Computed values

[DFT (r2SCAN)] Ag₂BO₂F (Cmcm, no. 63) (remark: has imaginary modes): high-frequency dielectric constant = 3.42, ionic dielectric constant = 4.04, RI = 1.85, n_max − n_min = 0.063, sub-bandgap reflectance = 0.089, high-frequency polarizability α∞ = 9.57 Å³ per formula unit
[r²SCAN+U and HSE06] WMnO₃ (R3̄, no. 148): high-frequency dielectric constant = 9.12, ionic dielectric constant = 12.9, RI = 3.02, n_max − n_min = 1.131, sub-bandgap reflectance = 0.252, high-frequency polarizability α∞ = 10.3 Å³ per formula unit
[DFT (r2SCAN)] Ga₄BaSb₂O₁₂ (I4/m, no. 87): high-frequency dielectric constant = 3.68, ionic dielectric constant = 9.93, RI = 1.92, n_max − n_min = 0.058, sub-bandgap reflectance = 0.099, high-frequency polarizability α∞ = 25.8 Å³ per formula unit
[DFT (r2SCAN)] SrN₆ (Fddd, no. 70): high-frequency dielectric constant = 2.84, ionic dielectric constant = 3.30, RI = 1.68, n_max − n_min = 0.362, sub-bandgap reflectance = 0.065, high-frequency polarizability α∞ = 9.47 Å³ per formula unit
[hybrid DFT (HSE06)] Zn2SnSe4 (I-42m): high-frequency dielectric constant = 6.69, RI = 2.59, n_max − n_min = 0.040, sub-bandgap reflectance = 0.196, high-frequency polarizability α∞ = 27.6 Å³ per formula unit
[hybrid DFT (HSE06)] Na2PtSe2 (Cmc21): high-frequency dielectric constant = 6.15, RI = 2.48, n_max − n_min = 0.852, sub-bandgap reflectance = 0.181, high-frequency polarizability α∞ = 17.0 Å³ per formula unit
[hybrid DFT (HSE06)] Cu₂KH₃Se₂O₁₀ (C2/m, no. 12): high-frequency dielectric constant = 2.96, RI = 1.72, n_max − n_min = 0.072, sub-bandgap reflectance = 0.070, high-frequency polarizability α∞ = 19.3 Å³ per formula unit
[DFT (r2SCAN)] beta-Na₃PS₄: high-frequency dielectric constant = 3.91, ionic dielectric constant = 7.24, RI = 1.98, n_max − n_min = 0.000, sub-bandgap reflectance = 0.108, high-frequency polarizability α∞ = 20.0 Å³ per formula unit
[DFT (r2SCAN)] SrY2PdO5 (P4/mbm) (remark: has imaginary modes): high-frequency dielectric constant = 4.86, ionic dielectric constant = 42.8, RI = 2.20, n_max − n_min = 0.119, sub-bandgap reflectance = 0.141, high-frequency polarizability α∞ = 16.2 Å³ per formula unit
[DFT (r2SCAN)] spinel MgIn2O4 (Fd-3m): high-frequency dielectric constant = 3.67, ionic dielectric constant = 5.24, RI = 1.92, n_max − n_min = 0.000, sub-bandgap reflectance = 0.099, high-frequency polarizability α∞ = 10.1 Å³ per formula unit
[hybrid DFT (HSE06)] AlNaK₂As₂ (Ibam, no. 72): high-frequency dielectric constant = 5.68, RI = 2.38, n_max − n_min = 0.297, sub-bandgap reflectance = 0.167, high-frequency polarizability α∞ = 23.2 Å³ per formula unit
[DFT (r2SCAN)] ScCu₂YO₄ (P3̄m1, no. 164): high-frequency dielectric constant = 5.09, ionic dielectric constant = 7.75, RI = 2.26, n_max − n_min = 0.171, sub-bandgap reflectance = 0.149, high-frequency polarizability α∞ = 15.5 Å³ per formula unit
[r²SCAN and PBEsol+U] pseudo-hollandite Cr₅TlS₈: high-frequency dielectric constant = 11.6, RI = 3.40, n_max − n_min = 0.268, sub-bandgap reflectance = 0.298, high-frequency polarizability α∞ = 48.3 Å³ per formula unit, max. polar LO freq. = 387 cm-1
[DFT (r2SCAN)] Ba2Sc2(B2O5)(BO3)2 (C2/c): high-frequency dielectric constant = 3.27, ionic dielectric constant = 8.72, RI = 1.81, n_max − n_min = 0.041, sub-bandgap reflectance = 0.083, high-frequency polarizability α∞ = 24.1 Å³ per formula unit
[DFT (r2SCAN)] melilite-type BeCa₂Si₂O₇: high-frequency dielectric constant = 2.85, ionic dielectric constant = 5.42, RI = 1.69, n_max − n_min = 0.013, sub-bandgap reflectance = 0.066, high-frequency polarizability α∞ = 12.5 Å³ per formula unit; vs experiment: refractive index = 1.664 (gugiaite, at 589 nm, single value)
[r²SCAN and r²SCAN+rVV10] Sn₄SrTe₅ (Immm, no. 71) (remark: has imaginary modes): high-frequency dielectric constant = 28.5, RI = 5.34, n_max − n_min = 1.087, sub-bandgap reflectance = 0.468, high-frequency polarizability α∞ = 70.9 Å³ per formula unit, max. polar LO freq. = 169 cm-1